First-principles data

| Crystal | Symmetry | Theory | Remark | Result |
|---|---|---|---|---|
| monoclinic Ga₂Au₄Ag | C2/m, #12 | r²SCAN | - | imaginary part of the interband dielectric function at 0.5 eV 47; imaginary part of the interband dielectric function at 0.75 eV 38; imaginary part of the interband dielectric function at 1 eV 50; imaginary part of the interband dielectric function at 1.25 eV 49; imaginary part of the interband dielectric function at 1.5 eV 36; imaginary part of the interband dielectric function at 2 eV 21 |
| Sc4CoPd2Ag | R-3m | r²SCAN | metallic, and in good metals electrons carry most of the heat | B/G 2.48; longitudinal elastic wave velocity (v_l) 4.99 km s⁻¹; sound velocity v_T (shear mode) 2.56 km s⁻¹; v_m 2.86 km s⁻¹; Θ_D 326 K; κ_min 0.82 W/m-K |
| tetragonal Hf₅ScSi₄ | P4/m, #83 | r²SCAN | - | logarithmic derivative of the magnetic moment with respect to volume -3.21; bulk modulus of elasticity 140 GPa |
| K2PtCl6-type MoRb₂Br₆ | - | r²SCAN+U+rVV10 shifted to the HSE06 gap | - | refractive index in the long-wavelength limit 2.08; electronic dielectric constant 4.32; index of refraction at 589 nm 1.94; photon energy at which the direct absorption coefficient reaches 1 μm⁻¹ 1.67 eV; calculated absorption onset relative to the band gap 0.64 eV; photon energy at which the direct absorption coefficient reaches 10 μm⁻¹ 1.85 eV |